Q: What does r2SCAN+rVV10 give for tetragonal ZrAlN2 (I4_1/amd)?
A: The V/N is 10.4 Å^3/atom.